Calculated properties

Compound, System, Method, Remark, "d_min(Sr–O), q = 0 [angstrom]", Displacement of Sr from the lattice site in charge state 0 [angstrom], "d_min(Sr–O), q = -1 [angstrom]", Displacement of Sr from the lattice site in charge state -1 [angstrom], "d_min(Sr–O), q = -2 [angstrom]", Displacement of Sr from the lattice site in charge state -2 [angstrom]
low quartz (SiO₂), Sr substituting for Si, r²SCAN, this charge state isn't settled, 2.27, 1.56, 2.20, 1.32, 2.25, 0.33